DFT results

magnesium platinum silicide (Mg2PtSi) [P6_3/mmc], Ni on the Pt site, 1 in 8 by DFT (LDA) => length of lattice vector a 4.225 Å, lattice parameter c 8.391 Å, mean dopant–neighbour distance over the 3 closest atoms 2.350 Å, per-atom volume change ΔV/V_0 -1.008 %